DFT results

## rhombohedral ordered Hg₀.₅Cd₀.₅S₀.₅Te₀.₅ (R3m), -1.5% (101̄0) biaxial strain
PET-OMAD-S (machine-learned potential) results
E(ε) − E(0): 2.870 meV/atom
average in-plane stress (tensile positive): -1.011 GPa